* Sr-Mg compound Sr3Mg2 (P4/mmm), neutral Sr monovacancy (site 3 of 4), Mg-rich environment, 40 atoms per supercell: PBEsol E_f 1.44 eV
* awaruite (FeNi3), W substituting for Ni, 1 of 24 replaced: PBEsol lattice parameter a 3.505 angstrom, average bond length at the dopant site (12 nearest neighbors) 2.514 angstrom, relative variation of the volume per atom 1.418 %
* AsAuO3 (C2/m): r²SCAN+rVV10 (remark: doubtful: it includes the strain energy of another functional's geometry) formation energy -0.91 eV per atom
* CaPt2ZnSi (P4/nmm), neutral Si vacancy, 30-atom cell, from the pure elements: GAM (remark: doubtful: it includes the strain energy of another functional's geometry) E_f 1.37 eV
* Ti-Nb-Zn compound TiNbZn2 (P4/mmm), neutral C at an interstitial site, supercell size: 32 atoms: LDA N(E) within ~0.4 eV of EF 0.681 states/eV per atom
* Pd-Cu compound Pd3Cu2 (P4/mmm): PBEsol volume per atom 13.3 Å³ per atom
* calcium aluminum oxide (CaAl2O4) (P21/m), (010) facet, film thickness 3.8 Å: PBEsol IP 5.46 eV
* barium strontium platinum boride (Ba2SrPt7B2) (C2/m), neutral Ba monovacancy, relative to the pure elements, supercell of 36 atoms: PBEsol E_f 2.33 eV
* La2Ni2Au (Cmmm): PBEsol+DMFT highest long-lived on-site d-electron moment in the paramagnetic (PM) phase 0.086 μB, largest unscreened (instantaneous) d-shell local moment 1.001 μB
* La-Pt compound La3Pt4 (R-3), Ca substituting for La, 1 of 12 replaced: PET-MAD-S 1.6 (machine-learned potential) substitution energy 0.81 eV
* tantalum aluminum carbide (Ta2AlC) (R3m), (11-20) facet, film thickness 6.1 Å: r²SCAN+D3(BJ)-ATM+SOC WF 3.78 eV
* iron titanium oxide (FeTi2O5) (P-1): HSE06 lattice parameter a 9.995 angstrom, unit cell dimension b 5.176 angstrom, lattice parameter c 7.053 angstrom
* Pd-Cu-Ga compound PdCuGa (I4mm): WC volume per atom 13.5 Å³ per atom
* scandium indium gallium oxide (ScInGa2O6) (Cm), neutral O monovacancy (next to 1 Ga), relative to the pure elements, supercell of 30 atoms: HSE06 E_f 4.64 eV
* barium iridium oxide (Ba2IrO4) (I4/mmm), (100) facet, film thickness 6.0 Å: SevenNet-0 (machine-learned potential) surface formation energy 0.76 J/m^2
* Cu12Al3Ag (C2/m): r2SCAN mean nearest-neighbour (NN) distance of aluminum for a coordination number of 12 2.583 angstrom, mean nearest-neighbour (NN) distance of silver for a coordination number of 12 2.625 angstrom
* MnB (I41/amd), Ti substituting for Mn, 1 in 16: r2SCAN N(E) within ~0.4 eV of EF 0.374 states/eV per atom, spin polarisation near the Fermi level 8.35 %, total spin moment ms of the cell 31.39 μB, maximum site-projected spin moment 2.361 μB
* hafnium bismuth antimonide (Hf2Bi3Sb3) (Cm): HISS calculated electronic band gap 0.00 eV
* WMoSe4 (R3m), neutral Se vacancy (site 3 of 4), 24-atom cell, from the pure elements: HSE06 (remark: doubtful: it includes the strain energy of another functional's geometry) E_f 3.14 eV
* Al2Ga2NP3 (P3m1), C substituting for P (next to 1 Al and 3 Ga), C doping level: 16.7%: LDA (remark: doubtful) total spin moment ms of the cell 0.000 μB, maximum site-projected spin moment 0.000 μB
* scandium sulfide (Sc2S) (P4/nmm), (101) facet, film thickness 10.1 Å: SevenNet-l3i5 (machine-learned potential) surface formation energy 1.08 J/m^2
* Al2AsGa2N3 (Cm), neutral Al-on-Ga antisite (site 4 of 4), relative to the pure elements, supercell of 32 atoms: vdW-DF2 (remark: doubtful: it includes the strain energy of another functional's geometry) E_f -1.88 eV
* KBH4 (P42/nmc), Zn substituting for B, 1 in 8: r2SCAN lattice parameter a 4.713 angstrom, lattice parameter c 6.667 angstrom, average bond length at the dopant site (4 nearest neighbors) 1.609 angstrom, relative variation of the volume per atom 3.196 %
* Mn-Al compound MnAl (P4/mmm): LDA net magnetic moment μ 1.18 μ_B/atom
* AsPSc2 (P4/mmm), neutral As-on-P antisite, supercell size: 32 atoms: HSE06 N(E) within ~0.4 eV of EF 0.077 states/eV per atom
* Rh-Ni compound RhNi3 (Pm-3m): rVV10 calculated electronic band gap 0.00 eV
* CCdN2 (R-3m), Lu substituting for Cd, 1 of 13 replaced: r2SCAN lattice parameter a 3.553 angstrom, lattice parameter c 14.62 angstrom, average bond length at the dopant site (6 nearest neighbors) 2.300 angstrom, relative variation of the volume per atom 0.779 %
* ZrPdAg (P63/mmc), neutral Ag-on-Pd antisite, 36-atom cell: PBEsol N(E) within ~0.4 eV of EF 0.692 states/eV per atom
* S3TeVW (P3m1), P substituting for S (site 5 of 6), 1 of 18 replaced: rMS-RPBEl (remark: doubtful: it includes the strain energy of another functional's geometry) substitution energy 0.91 eV
* CHfN2Nb2(110) surface (I4mm), film thickness 8.9 Å: r2SCAN WF 2.90 eV
* SnHgS2 (P-3m1): PBEsol bulk modulus B 24 GPa
* Nb-Ru compound Nb2Ru (P-3m1), (10-10) facet, film thickness 15.6 Å: AM05 WF 3.47 eV